DFT results

Task: estimate the r2SCAN result for Sc2Ba3O5Te (space group P4/mmm) (at 600 K).
Answer: phononic part of the thermal conductivity for heat flow along the crystallographic a axis 2.4 W/m-K, phonon thermal conductivity along b 2.4 W/m-K and κ_L along c 1.2 W/m-K